Simulation summary

1. NiPtCu8 (P4/m), biaxially strained by +1.6% in the (001) plane: DFT-PBEsol (remark: doubtful) density of states within about 0.2 eV of the Fermi energy 0.446 states/eV per atom
2. MnGaO3 (P63/mmc), on the lattice of NiGaO3: DFT-PBEsol density of states within about 0.2 eV of the Fermi energy 0.267 states/eV per atom, spin polarization near EF 100 %, maximum atom-resolved spin moment 3.529 Bohr magnetons
3. RhSn2 (I4/mcm), biaxially strained by -1% in the (001) plane: r2SCAN+D3(BJ) density of states within about 0.2 eV of the Fermi energy 0.372 states/eV per atom, elastic strain energy 3.076 meV per atom, ⟨σ∥⟩ (tension positive) -2.531 GPa
4. VFeBi (P63/mmc): DFT (LDA) density of states within about 0.2 eV of the Fermi energy 1.565 states/eV per atom
5. SrTaIr2Al (I-4m2): v2-sregTM density of states within about 0.2 eV of the Fermi energy 0.715 states/eV per atom
6. Y4NS3 (I4/mmm): DFT-PBEsol density of states within about 0.2 eV of the Fermi energy 0.352 states/eV per atom, Hill shear modulus 67.06 GPa, isotropic Young's modulus in the Voigt–Reuss–Hill (VRH) scheme 166.9 GPa, elastic constant C11 267.3 GPa, elastic constant C12 28.74 GPa, elastic constant C13 33.03 GPa
7. Sc2GeSe (R-3m), +2.25% shear, axes [0001] and [1-100]: WC density of states within about 0.2 eV of the Fermi energy 0.222 states/eV per atom, mean Fermi speed 5.169 10⁵ m/s
8. YCuZn (Cmcm): DFT-HSE06 density of states within about 0.2 eV of the Fermi energy 0.445 states/eV per atom
9. Zr6C2O (P-31m): r2SCAN+SOC density of states within about 0.2 eV of the Fermi energy 0.880 states/eV per atom
10. LuCoIrGe2 (I-4m2), +1.5% biaxial strain in the (001) plane: DFT-PBEsol density of states within about 0.2 eV of the Fermi energy 0.526 states/eV per atom, elastic strain energy 5.825 meV per atom, ⟨σ∥⟩ (tension positive) 3.566 GPa
11. TiIr2Au (P4/mmm): DFT-r2SCAN density of states within about 0.2 eV of the Fermi energy 0.657 states/eV per atom, mean Fermi speed 3.697 10⁵ m/s, polarization-averaged intraband plasma energy 4.505 eV, Drude plasma frequency for light polarized in the basal plane 4.674 eV, ħω_p,c 4.146 eV, direction-averaged ρλ 10.74 10⁻¹⁶ Ω m²
12. Co2Si2Ge (P-3m1): SCAN density of states within about 0.2 eV of the Fermi energy 0.321 states/eV per atom